Ti2Sn3S5Se5 (space group No. 8), under biaxial strain of +4.5% in the (001) plane, other dimensions fixed by PET-OMat-S+D3(BJ) (machine-learned potential) → ΔE vs. the undeformed cell 36.93 meV/atom, mean in-plane stress (negative in compression) 5.312 GPa
LaLiCu2Ni2 (space group P-3m1), +2% biaxial strain in the (10-10) plane, other dimensions held by PET-MAD-S 1.6 (machine-learned potential) → ΔE vs. the undeformed cell 6.266 meV/atom, mean in-plane stress (negative in compression) 3.095 GPa
Cr3Ge (space group No. 225), (111) biaxial strain, ε = -0.5% by LDA (remark: doubtful) → ΔE vs. the undeformed cell 0.786 meV/atom, mean in-plane stress (negative in compression) -2.249 GPa
Mn4NiAl5 (space group No. 123), (100) biaxial strain, ε = -1% by PET-OMat-S (machine-learned potential) → ΔE vs. the undeformed cell 2.378 meV/atom, mean in-plane stress (negative in compression) -2.960 GPa